Q: What does vdW-DF2 give for the (110) face of TaPd5Zn4 (P4/mmm) (8.0 Å thick film)?
A: The work function is 4.8 eV.

Task: estimate the r2SCAN meta-GGA result for the (110) face of Co2ZnSi (P4/mmm) (11.4 Å thick film).
Answer: work function 4.9 eV

Q: What does GGA-PBEsol give for the (010) face of Ca3Zn4 (Immm) (4.4 Å thick film)?
A: The work function is 3.1 eV.

Task: estimate the HSE06 hybrid DFT result for the (100) face of Nb3Al2 (P4/mbm) (17.4 Å thick film).
Answer: work function 4.2 eV

Task: estimate the r2SCAN meta-GGA result for the (010) face of HfNbNiSi2 (C2/m) (3.8 Å thick film).
Answer: work function 4.4 eV

Task: estimate the r2SCAN meta-GGA result for the (100) face of Hf2B3 (Cmcm) (5.2 Å thick film).
Answer: work function 4.6 eV

Q: What does EV93 give for the (010) face of Ba2ZnAl2 (Immm) (6.8 Å thick film)?
A: The work function is 2.4 eV.

Q: What does SOGGA give for the (11-20) face of AuInSb (P3m1) (12.2 Å thick film)?
A: The work function is 4.4 eV.

Q: What does r2SCAN meta-GGA give for a thin film exposing the (0001) face of Ca2Mg4Zn (slab thickness of about 15 Å, indexed in the ordered cell, Mg atoms nearest the surface replaced with Ag)?
A: The work function is 4.0 eV.

Task: estimate the DFT-LDA result for the (101) face of CaLaCo4Ge4 (P4/mmm) (14.8 Å thick film).
Answer: work function 4.4 eV

Task: estimate the r²SCAN+rVV10 result for the (001) face of TiMo (Pmmn) (8.9 Å thick film).
Answer: work function 4.7 eV

Task: estimate the rev-vdW-DF2 result for the (110) face of Ta2Pd (Fmmm) (13.8 Å thick film).
Answer: work function 4.5 eV

Task: estimate the r2SCAN meta-GGA result for the (100) surface of ZrZn2Sb (I-4m2) (4.0 Å film).
Answer: work function 4.5 eV

Task: estimate the vdW-DF2 result for a substitutional Sb impurity at the Nb site (Sb(Nb)) (13-fold site) in a sheet of Nb2Se (sublattice concentration 1/16) (remark: doubtful).
Answer: work function 4.5 eV

Task: estimate the BEEF-vdW result for the (100) face of Lu2Cu2In (P4/mbm) (10.9 Å thick film).
Answer: work function 3.5 eV

Task: estimate the GGA-PBEsol result for the (11-20) face of Fe3Co2Ni2 (R3m) (3.7 Å thick film).
Answer: work function 4.4 eV

Task: estimate the r2SCAN meta-GGA result for the (0001) face of Fe9PtPd2 (P-3m1) (12.7 Å thick film).
Answer: work function 4.9 eV

Q: What does DFT-LDA give for an atomically thin sheet of Ni2BiS (Pmma) (2-layer stack)?
A: The work function is 4.3 eV.

Q: What does r2SCAN meta-GGA give for the (110) face of Hf3TaRh2 (P4/mmm) (9.2 Å thick film)?
A: The work function is 4.2 eV.

Q: What does DFT-LDA give for the (11-20) face of NiAuSnSb (P3m1) (10.3 Å thick film)?
A: The work function is 4.7 eV.

Task: estimate the SG4 result for the (010) face of ZrCoSi (P2_1/m) (3.8 Å thick film).
Answer: work function 3.2 eV

Q: What does HSEsol give for the (110) face of Zr4NbPd3 (P4/mmm) (4.8 Å thick film)?
A: The work function is 3.9 eV.

Q: What does DFT-LDA give for the (100) face of V5Mo2 (C2/m) (13.4 Å thick film)?
A: The work function is 4.2 eV.

Q: What does N12 give for the (11-20) face of ordered Hf0.5Zr0.5As0.5P0.5 (R3m) (7.3 Å thick film)?
A: The work function is 3.6 eV.